Task: estimate the HSE06 result for the point defect N$_{\mathrm{O}}$ in IGZO (P2/m) (Ga and Zn ordered in rows, charge +1, spin 1, on the O site with 2 Ga and 2 Zn at a mean 1.99 Å, about Cs symmetry, nucleus: In with 6 O at 2.15 to 2.25 Å, 3.12 Å from the atom with the most spin) (remark: this charge is never the stable one; the isotropic part lacks core polarization).
Answer: indium-115 isotropic HFC constant -23.5 MHz and anisotropic ¹¹⁵In hyperfine interaction constant b (A∥ = a + 2b) -0.16 MHz

Q: What does transition-state theory on r2SCAN-D4//PBE0-D3(BJ) with Lindemann falloff give for the gas-phase reaction Sc(Me-amd)Cp2 → Sc(CH3)Cp2 + CH3NCNCH3 (Me-amd: N,N'-dimethylacetamidinate) (remark: the same calculation in ωB97M-V missed its lab check on main-group rates; the saddle lies below the separated products; a bond opens before this saddle, over an unknown barrier)?
A: The log₁₀ k$_{ub}$ (s⁻¹), upper bound at T = 300 °C and p(N$_{2}$) = 100 Pa is -7.8.

Task: estimate the RPBE//r2SCAN+rVV10 result for the etch step *Sr + *OH + HF(g) + H2O(g) → *Sr-F + H2O(g) + H2O(g) (HF turning OH into H2O, with H2O as the proton's relay, with its F going to Sr) on hydroxylated tetragonal SrTiO3(001), SrO-ended, with 3.3 OH that bridge two Sr and 3.3 lattice OH per nm² (1.21 nm² surface cell) (remark: not checked against measurements; the surface is metastable, as it has a lower form).
Answer: coadsorption energy of the two molecules before reaction (negative = bound) -0.85 eV, E$_{rxn}$, isolated reactants to isolated products -0.82 eV, energy of the adsorbed products relative to the separated reactants, before desorption -1.47 eV and energy to desorb both gaseous products 0.64 eV

Task: estimate the r2SCAN result for an O atom (bonded to 1 In, 1 Ga and 1 Zn; 3.91 Å from the defect) at an O vacancy (charge 0; the missing O was bonded to 2 In and 1 Ga; nearest metals Ga at 1.5 Å, In at 1.8 Å, Zn at 3.2 Å, In at 3.3 Å and Zn at 3.4 Å) in non-crystalline In–Ga–Zn oxide with [In]:[Ga]:[Zn] = 5:1:6 (remark: such values missed their lab check; a learned potential made the glass; includes a lasting rearrangement of the glass).
Answer: ¹⁷O quadrupole coupling C_Q (eQV_zz/h) -4.80 MHz and quadrupolar asymmetry 0.89

Q: What does r2SCAN give for an In atom (bonded to 6 O; 2.62 Å from the defect) at an O vacancy holding two H (charge +2; as one H on metal and a hydroxyl; the missing O was bonded to 4 In; nearest metals In at 2.1 Å, In at 2.2 Å, In at 2.3 Å, In at 2.6 Å and In at 3.6 Å) in amorphous indium-gallium oxide (2:1 In:Ga) (remark: such values missed their lab check, which had only other elements; a learned potential made the glass)?
A: The ¹¹⁵In NQCC (C_Q) is 227 MHz and the quadrupolar asymmetry is 0.56.

Task: estimate the r2SCAN result for the point defect P$_{\mathrm{i}}$ in monoclinic hafnium oxide (P2$_{1}$/c) (in the lowest-energy configuration along its migration path) (remark: not checked against measurements).
Answer: lowest eigenvalue of the elastic dipole tensor in charge state -1, with the Fermi level at the VBM (positive for lattice expansion) 4.8 eV, P$_{2}$ (principal elastic dipole components ordered P$_{1}$ ≤ P$_{2}$ ≤ P$_{3}$, positive = expansive), q = -1, E$_{F}$ = E$_{VBM}$ 15.4 eV and elastic dipole tensor, max. principal value (q = -1, E$_{F}$ at VBM, > 0 for expansion) 26.1 eV

Task: estimate the B3LYP-D4/C-PCM result for the third transition state in the aqueous cleavage of the Si-N bond of Si(NH2)3-N(SiH3)2 (a cluster model of silicon nitride) by acid hydrolysis with H3O⁺ (3 further explicit waters, etchant at 1 mol/L, associative path; at this point: Si-O forms and 2 H transfers).
Answer: Si-N bond distance (bond to the leaving group) 1.805 Å, magnitude of the imaginary vibrational frequency 1065 cm-1, interatomic distance r(Si-O) for the developing bond 1.994 Å and angle between the forming bond and the leaving-group bond 175 deg

Task: estimate the HSE06 result for nitrogen incorporated in place of oxygen in an amorphous oxide of In, Ga and Zn in the atomic ratio 2:1:2 (O site originally coordinated by Zn (1.98 Å) and two In (2.08 and 2.09 Å)) (remark: a learned potential made the glass; not checked against measurements, and a related check on crystals missed; one site in one model).
Answer: E(-/+) - E$_{VBM}$ 1.52 eV